Q: What does r2SCAN+U give for Cu2O5Sc2 [I41/amd]?
A: The net magnetization is 0.00 Bohr magnetons per atom.

Task: estimate the r²SCAN result for AlAs3Ga2 [Cc].
Answer: net magnetization 0.00 Bohr magnetons per atom

Q: What does r2SCAN+rVV10 give for PtOF2 [Cmc21]?
A: The net magnetization is 0.00 Bohr magnetons per atom.

Q: What does r²SCAN give for CaCr2O4 [Pmma]?
A: The net magnetization is 0.00 Bohr magnetons per atom.

Task: estimate the r2SCAN+rVV10 result for BaY2Bi2O [P4/mmm].
Answer: net magnetization 0.00 Bohr magnetons per atom

Task: estimate the r2SCAN+rVV10 result for LaBi5O9 [Cm].
Answer: net magnetization 0.00 Bohr magnetons per atom

Task: estimate the r²SCAN result for CuGePt2 [I4/mmm].
Answer: net magnetization 0.00 Bohr magnetons per atom

Q: What does r²SCAN give for BaLaNbO5 [P4/nmm]?
A: The net magnetization is 0.00 Bohr magnetons per atom.

Task: estimate the r2SCAN+U result for BMgNiO4 [Pnma] (remark: the magnetic order is undecided).
Answer: net magnetization 0.14 Bohr magnetons per atom

Task: estimate the r²SCAN result for Ru6Si [P63/m].
Answer: net magnetization 0.00 Bohr magnetons per atom

Q: What does r2SCAN+rVV10 give for CoS4Ta [Cm]?
A: The net magnetization is 0.00 Bohr magnetons per atom.

Q: What does r²SCAN give for Sc6Ni12Cu6Ga14Ge [Pm-3]?
A: The net magnetization is 0.00 Bohr magnetons per atom.

Task: estimate the r2SCAN+rVV10 result for Bi3V [Pnma].
Answer: net magnetization 0.00 Bohr magnetons per atom

Task: estimate the r2SCAN+rVV10 result for BiLaO5Ru [P2/m].
Answer: net magnetization 0.00 Bohr magnetons per atom

Task: estimate the r²SCAN result for CCuPd [P-3].
Answer: net magnetization 0.00 Bohr magnetons per atom

Q: What does r2SCAN+rVV10 give for NiSe5Y2Zn [P1]?
A: The net magnetization is 0.02 Bohr magnetons per atom.

Task: estimate the r2SCAN+U result for Ba2Cu2O10PtSrY2 [C2/m].
Answer: net magnetization 0.00 Bohr magnetons per atom

Task: estimate the r²SCAN result for AgFe8Rh7 [Pm-3m].
Answer: net magnetization 2.10 Bohr magnetons per atom

Task: estimate the r2SCAN+rVV10 result for AuLaS [Cmcm].
Answer: net magnetization 0.00 Bohr magnetons per atom

Task: estimate the r2SCAN+U+rVV10 result for Fe3O7Ta [R-3m] (remark: the magnetic order is undecided).
Answer: net magnetization 0.45 Bohr magnetons per atom

Q: What does r2SCAN+rVV10 give for SnSbTe [R-3m]?
A: The net magnetization is 0.00 Bohr magnetons per atom.

Task: estimate the r2SCAN+U+rVV10 result for Br2MoO [P42/mcm].
Answer: net magnetization 0.00 Bohr magnetons per atom

Task: estimate the r2SCAN+U+rVV10 result for CrO11Si4 [P21].
Answer: net magnetization 0.00 Bohr magnetons per atom

Task: estimate the r2SCAN+rVV10 result for Al3PS6 [P31m].
Answer: net magnetization 0.00 Bohr magnetons per atom